Calculated properties

With r2SCAN, we obtain for CuCsTe (Cmcm) a theoretical minimum direct band gap of 2.15 eV. With r2SCANh, we obtain for BC4N (P3m1) a theoretical minimum direct band gap of 5.31 eV and an energy above the convex hull of competing phases of 197 meV per atom.